{"formula": "rhombohedral ZnPbS2", "sg": "R-3m", "case": "at 2 GPa", "xc": "LAK", "calculated direct gap Eg,dir [eV]": 1.831}
{"formula": "monoclinic BiSbTe3", "sg": "C2", "xc": "hybrid DFT (HSE06)", "calculated direct gap Eg,dir [eV]": 0.923}